DFT results

1. AuPdScZr (F-43m): r2SCAN meta-GGA Drude plasma energy ħΩ_p 5.01 eV, square root of the mean-square Fermi velocity 4.50 ×10⁵ m/s, ρ_0λ product 9.12 ×10⁻¹⁶ Ω m²